Computed values

[r2SCAN+U] monoclinic CaNiH3BP2O10 (space group C2/c): n-type DOS effective mass = 28 m0, conduction-band effective DOS at 300 K = 3.6e+21 per cm³, ΔE to next CB (same spin) = 0.01 eV, effective hole mass = 14 m0, hole DOS mass mdh = 13 m0, Nv at 300 K = 1.2e+21 per cm³
[r2SCAN+rVV10] K2SrThS4 (space group P2/m): n-type DOS effective mass = 0.98 m0, conduction-band effective DOS at 300 K = 2.4e+19 per cm³, ΔE to next CB = 0.91 eV, effective hole mass = 1.5 m0, hole DOS mass mdh = 2.2 m0, Nv at 300 K = 8.1e+19 per cm³
[r2SCAN+rVV10] orthorhombic Na4SnTe4 (space group P212121): n-type DOS effective mass = 0.99 m0, conduction-band effective DOS at 300 K = 2.5e+19 per cm³, ΔE to next CB = 0.05 eV, effective hole mass = 1.3 m0, hole DOS mass mdh = 2.3 m0, Nv at 300 K = 8.7e+19 per cm³
[r2SCAN+rVV10] Cs2CdSnBr6 (space group Fm-3m): n-type DOS effective mass = 0.65 m0, conduction-band effective DOS at 300 K = 1.3e+19 per cm³, ΔE to next CB = 2.66 eV, effective hole mass = 0.53 m0, hole DOS mass mdh = 2.0 m0, Nv at 300 K = 7.3e+19 per cm³
[r2SCAN+rVV10] orthorhombic RbCu2I3 (space group Pnma): n-type DOS effective mass = 0.29 m0, conduction-band effective DOS at 300 K = 3.9e+18 per cm³, ΔE to next CB = 0.39 eV, effective hole mass = 7.6 m0, hole DOS mass mdh = 11 m0, Nv at 300 K = 9.3e+20 per cm³
[r2SCAN+rVV10] orthorhombic K2AsP2 (space group Fmmm): n-type DOS effective mass = 2.5 m0, conduction-band effective DOS at 300 K = 1e+20 per cm³, ΔE to next CB = 0.09 eV, effective hole mass = 0.71 m0, hole DOS mass mdh = 0.79 m0, Nv at 300 K = 1.8e+19 per cm³
[r2SCAN+U] monoclinic CaCoAs2O7 (space group P21/c): n-type DOS effective mass = 0.48 m0, conduction-band effective DOS at 300 K = 8.4e+18 per cm³, ΔE to next CB (same spin) = 0.49 eV, effective hole mass = 17 m0, hole DOS mass mdh = 12 m0, Nv at 300 K = 1.1e+21 per cm³
[r2SCAN meta-GGA] ZnS (space group P3m1): n-type DOS effective mass = 0.20 m0, conduction-band effective DOS at 300 K = 2.3e+18 per cm³, ΔE to next CB = 0.00 eV, effective hole mass = 1.4 m0, hole DOS mass mdh = 1.9 m0, Nv at 300 K = 6.8e+19 per cm³ [expt.: ZnS (phase not stated): hole mass 0.59 m_e]